Computed values

When SiHCl3* on Co/Si-terminated CoSi(100) bearing 3.2 pre-adsorbed N,N′-dimethylacetamidinate (Me-amd) ligands per nm² (1.56 nm² cell, Me-amd: N,N'-dimethylacetamidinate) is calculated with rev-vdW-DF2 (remark: the layer has a lower arrangement that the search missed), the longest Cl-Si bond length within the adsorbate is 2.05 Å and the Si-H bond length within the adsorbate is 1.48 Å.